Calculated properties

compound & theory & remark & result \\
\hline
conversion of surface-bound cyclo[C(CHCH$_{3}$)CHCHCHCH] to cyclo[C(CHCH$_{2}$)CHCHCHCH] by O adatoms, with OH* as co-product, on Ru(0001) & harmonic transition-state theory on RPBE//rev-vdW-DF2 & - & log10 of the forward rate constant in s⁻¹ at 200 °C, per site at unit coverages -2.9; log10 of the forward rate constant in s⁻¹ at 300 °C, per site at unit coverages -0.1; log10 of the forward rate constant in s⁻¹ at 400 °C, per site at unit coverages 1.8; log10 of the reverse reaction rate per site in s⁻¹ at unit coverages and 300 °C 3.8 \\
dissociation of adsorbed CH$_{3}$F into adsorbed CH$_{3}$ and F on Mo(110) & harmonic transition-state theory on rev-vdW-DF2 & this method missed its lab check on barriers & decadic logarithm of the forward rate coefficient in s⁻¹ at 200 °C 6.6; decadic logarithm of the forward rate coefficient in s⁻¹ at 300 °C 7.8; decadic logarithm of the forward rate coefficient in s⁻¹ at 400 °C 8.6; log10 of the reverse reaction rate per site in s⁻¹ at unit coverages and 300 °C -11.7; log10 of the reactive sticking coefficient at 300 °C -4.3 \\